According to GGA-PBEsol, rhombohedral CsNbO3 (caesium niobate) [R3m] (remark: doubtful) has a direction-averaged hole mass mh (harmonic mean) of 2.103 m_0. At the revTPSS level, SrCaO2 [R-3m] shows a direction-averaged hole mass mh (harmonic mean) of 0.829 m_0. According to HSE06+D3(BJ), triclinic CdHg5S4Se2 [P1] has a direction-averaged hole mass mh (harmonic mean) of 0.748 m_0. At the WC level, trigonal ordered In0.25Al0.75P0.5Sb0.5 [P3m1] (remark: doubtful: the gap is so narrow that the bands may be inverted) shows a direction-averaged hole mass mh (harmonic mean) of 0.223 m_0. According to r2SCAN meta-GGA, tetragonal BaHN [I4mm] has a direction-averaged hole mass mh (harmonic mean) of 0.764 m_0. At the DFT-LDA level, tetragonal Cs2SnCl5Br [I4mm] (remark: doubtful) shows a direction-averaged hole mass mh (harmonic mean) of 1.396 m_0. According to DFT-LDA, monoclinic AlInGa4P4Sb2 [C2] has a direction-averaged hole mass mh (harmonic mean) of 0.122 m_0. At the WC level, monoclinic ordered Mg0.25Zn0.75Se0.25Te0.5S0.25 [Pm] shows a direction-averaged hole mass mh (harmonic mean) of 0.237 m_0. According to GGA-PBEsol, rhombohedral NaAlSe2 [R-3m] has a direction-averaged hole mass mh (harmonic mean) of 0.528 m_0, a Hill shear modulus of 32.79 GPa, a polycrystalline Young's modulus (Hill) of 80.88 GPa, an elastic tensor component C11 of 113.2 GPa and an elastic tensor component C12 of 33.32 GPa. At the r2SCAN meta-GGA level, orthorhombic HfSiGe2O8 [Cmmm] shows a direction-averaged hole mass mh (harmonic mean) of 1.764 m_0. At the SOGGA11 level, orthorhombic B3N2P [Imm2] (remark: doubtful) shows a direction-averaged hole mass mh (harmonic mean) of 0.283 m_0. According to DFT-LDA, Ba4PCl5 [Immm] has a direction-averaged hole mass mh (harmonic mean) of 2.433 m_0. At the r2SCAN+D3(BJ)-ATM level, triclinic WSeCl4 [P-1] (remark: doubtful) shows a direction-averaged hole mass mh (harmonic mean) of 2.103 m_0. At the GGA-PBEsol level, rhombohedral ordered Na0.5Rb0.5SrCl3 [R3] (remark: doubtful) shows a direction-averaged hole mass mh (harmonic mean) of 4.080 m_0. At the PBEsol+D3 level, InGa2Al3P6 [P-4m2] shows a direction-averaged hole mass mh (harmonic mean) of 0.278 m_0. According to DFT-LDA, cubic Cs4I3F [Pm-3m] (remark: doubtful) has a direction-averaged hole mass mh (harmonic mean) of 6.115 m_0. At the DFT-LDA level, rhombohedral SrCaNI [R-3m] (remark: doubtful) shows a direction-averaged hole mass mh (harmonic mean) of 0.580 m_0. At the DFT-LDA level, tetragonal NaRb2TeF [P4/mmm] shows a direction-averaged hole mass mh (harmonic mean) of 0.491 m_0. At the r2SCAN meta-GGA level, monoclinic FrAlS2 [C2/c] shows a direction-averaged hole mass mh (harmonic mean) of 2.030 m_0. At the PBEsol+D3(BJ) level, InGeSbS [P3m1] shows a direction-averaged hole mass mh (harmonic mean) of 0.224 m_0. According to GGA-PBEsol, triclinic YSc5WO12 [P1] (remark: doubtful) has a direction-averaged hole mass mh (harmonic mean) of 1.249 m_0. At the r2SCAN meta-GGA level, BaPdO3 [P63/mmc] (remark: doubtful) shows a direction-averaged hole mass mh (harmonic mean) of 2.909 m_0. At the GGA-PBEsol level, monoclinic RbInI2 [C2/c] shows a direction-averaged hole mass mh (harmonic mean) of 0.482 m_0, a Hill shear modulus of 4.45 GPa, a polycrystalline Young's modulus (Hill) of 12.00 GPa, a highest Γ-point phonon frequency of the simulation cell of 97.16 cm^-1, a polycrystalline Poisson's ratio ν (Hill average) of 0.347 and a longitudinal sound speed in the polycrystalline material of 2.106 km s⁻¹. According to vdW-DF3-opt1, rhombohedral AgIrS2 [R-3m] (remark: doubtful: the gap is so narrow that the bands may be inverted) has a direction-averaged hole mass mh (harmonic mean) of 0.642 m_0.